First-principles data

[rev-vdW-DF2] CO adsorbate on Ru(10-11): shortest bond from adsorbate C to surface Ru = 2.20 Å, C-O bond length within the adsorbate = 1.21 Å